Calculated properties

Calculations on monoclinic Cd2Zn4STe4Se (Cm, No. 8) with GW (G₀W₀@r2SCAN) yield a computed electronic band gap of 1.57 eV.
With DFT-HSE06, we obtain for hexagonal MgYbGa4 (P-6m2, No. 187) a computed electronic band gap of 0.00 eV.
With DFT-PBEsol, we obtain for hexagonal MgV4AlC2(11-20) surface (P-6m2, No. 187) (d_slab = 7.3 Å) a computed electronic band gap of 0.00 eV.
Calculations on Sc2Sb2S3Te3 (Pm) with sX-LDA yield a computed electronic band gap of 0.41 eV.